GGA-PBEsol gives Al₃CuNi₂ (Imma, no. 74) a mean distance from Ni to its 10 nearest neighbours of 2.456 Å.